Computed values

crystal	symmetry	case	functional	remark	calculated smallest direct gap [eV]
Ag4S3O3	P1	-1% biaxial strain in the (100) plane	r2SCANh	doubtful	0.876